First-principles data

According to N12, FeAsTe (space group P21/c) (-1% uniaxial strain along [010]) has a volume of 16.7 Å³/atom.

At the optB88-vdW level, HfReSe<sub>2</sub>Te<sub>2</sub> (space group P-6m2) shows a volume of 25.7 Å³/atom.

At the HSE06 level, MgAs2P2 (space group P21/c) shows a volume of 21.6 Å³/atom.

At the LDA level, Al<sub>2</sub>InNP<sub>2</sub> (space group Imm2) (biaxial ε<sub>∥</sub> = -1.5%, (001) plane) shows a volume of 17.6 Å³/atom.

At the PBEsol level, Cs<sub>2</sub>GeSeTe (space group P2<sub>1</sub>/m) shows a volume of 42.0 Å³/atom.

At the SCAN+rVV10 level, AgHg<sub>2</sub>InSe<sub>4</sub> (silver mercury indium selenide) (space group I-42m) (biaxial ε<sub>∥</sub> = -1%, (001) plane) shows a volume of 28.0 Å³/atom.

According to PBEsol, CaCu<sub>2</sub>S<sub>2</sub>Se<sub>2</sub>Si (space group Fmm2) (remark: doubtful: it relaxed to a cell whose proportions differ from the given one's by over 8%) has a volume of 20.6 Å³/atom.

According to mBEEF, Ba3GeS2O3 (space group R3m) has a volume of 24.6 Å³/atom.

According to PBEsol, Ag2ScGaSe4 (space group I-4) has a volume of 25.4 Å³/atom.

At the PET-OMAD-S (machine-learned potential) level, MgSe (magnesium selenide) (space group R3m) shows a volume of 26.2 Å³/atom.

According to r2SCAN+SOC, Nb4RuAlC2 (space group P-6m2) has a volume of 14.2 Å³/atom.

According to MS-B86bl, AlCaN<sub>3</sub>Si (space group P2<sub>1</sub>) has a volume of 12.0 Å³/atom.